Computed values

ZnPS3 in P-1, sheet, 2 layers by HISS -> calculated band gap 4.67 eV [experiment: bulk ZnPS3 (C2/m): optical gap = 3.4 eV]
Zr$_{5}$Sn$_{3}$Si in P6$_{3}$/mcm, hexagonal, neutral tin-on-silicon antisite defect, 36-atom cell, μ$_{i}$ = μ$_{i}$(pure element) by PET-OMAD-S (machine-learned potential) -> formation energy 1.37 eV